Simulation summary

A neutral Mo vacancy (site 1 of 2) in Ta3Mo2Cr3N4 [P4mm] (48-atom cell, from the pure elements) was studied in r²SCAN (remark: doubtful), where its formation energy equals 3.55 eV.

Within PBEsol+DMFT, a thin film exposing the (100) face of lanthanum vanadium trioxide (LaVO3) (≈8 Å thick, O → Se substitution at the outermost O sites) is found to have a largest lasting moment of a d shell in the paramagnet of 1.910 μB and a largest instantaneous moment of a d shell of 2.208 μB.